formula  symmetry  case  theory  electronic DOS in a window of about ±0.2 eV centered on the Fermi energy [states/eV per atom]
TaWMoC3  R3  -  PBE  0.441
cobalt platinum silicide Co3PtSi4  R3, No. 146  at 4 gigapascals  PBEsol  0.420
W7Re  C2/m  -  r2SCAN+rVV10  0.538
GeNb2Si3Ta2  Pm, No. 6  +0.75% biaxial strain parallel to (001)  PBEsol+SOC  0.419